First-principles data

4H-SiC, Mg-O pair (Mg_Si–O_C), 4H polytype, charge +1, spin 1/2, on the hexagonal site of C and the quasi-cubic site of Si, about C1 symmetry, nucleus: Si with 4 C at 1.85 to 1.89 Å, 1.85 Å from the atom with the most spin, the higher in isotropic coupling's size of 2 such; DD-PBE0 on HSE06 geometries (remark: the isotropic part lacks core polarization); isotropic part of the ²⁹Si hyperfine tensor 24.6 MHz; A_dip(²⁹Si) (A∥ = A_iso + 2A_dip) -0.82 MHz
HfSiO4 (I41/amd), Y on Hf's site next to interstitial H, charge -1, spin 1/2, about C1 symmetry, nucleus: Si with 4 O at 1.62 to 1.65 Å, 1.87 Å from the atom with the most spin; PBEsol on HSE06 geometries (remark: this charge is never the stable one; the isotropic part lacks core polarization); isotropic part of the ²⁹Si hyperfine tensor 17.7 MHz; A_dip(²⁹Si) (A∥ = A_iso + 2A_dip) -2.12 MHz